Calculated properties

formula  symmetry  case  functional  calculated energy band gap [eV]
Ge1 O1  Pmn21, #31  freestanding sheet, 4 layers  HSE06  2.0